[r²SCAN+rVV10] Sb₃Te (space group R3̄m, No. 166): antimony 5s occupation number per atom = 1.8, centre of gravity of the occupied Sb 5s states with respect to the Fermi energy = -9.30 eV, antimony 5p occupation number per atom = 3.1, centre of gravity of the occupied Sb 5p states with respect to the Fermi energy = -3.40 eV, tellurium 5s occupation number per atom = 1.9, centre of gravity of the occupied Te 5s states with respect to the Fermi energy = -11.76 eV